DFT results

ZrNi2Al5 (space group I4/mmm) / r2SCAN / Tc with μ* = 0.10: 0.00 K / Tc with μ* = 0.16: 0.00 K
TaW3 (space group Immm) / PBEsol+SOC / Tc with μ* = 0.10: 0.00 K / Tc with μ* = 0.16: 0.00 K
orthorhombic dimolybdenum carbide / r2SCAN / Tc with μ* = 0.10: 8.5 K / Tc with μ* = 0.16: 4.5 K
BaPtSn (space group P213) / r2SCAN / Tc with μ* = 0.10: 0.00 K / Tc with μ* = 0.16: 0.00 K
MoCoP2 (space group P6_3/mmc) / r2SCAN / Tc with μ* = 0.10: 2.3 K / Tc with μ* = 0.16: 0.61 K
L12 NbRu3 (space group Pm-3m) / r2SCAN / Tc with μ* = 0.10: 9.6 K / Tc with μ* = 0.16: 5.7 K
eta-AuSn4 (space group Ccce) / r2SCAN / Tc with μ* = 0.10: 4.0 K / Tc with μ* = 0.16: 2.4 K
Sc3Sb2Te (space group P63/mmc) / r2SCAN / Tc with μ* = 0.10: 0.00 K / Tc with μ* = 0.16: 0.00 K
yttrium tritelluride (space group Cmcm) / PBEsol+SOC / Tc with μ* = 0.10: 0.21 K / Tc with μ* = 0.16: 0.00 K
ScPdZn (space group Cmcm) / r2SCAN / Tc with μ* = 0.10: 0.31 K / Tc with μ* = 0.16: 0.00 K
IST (space group Immm) / PBEsol+SOC / Tc with μ* = 0.10: 0.49 K / Tc with μ* = 0.16: 0.00 K
ScCuSi (space group Pnma) / r2SCAN / Tc with μ* = 0.10: 0.00 K / Tc with μ* = 0.16: 0.00 K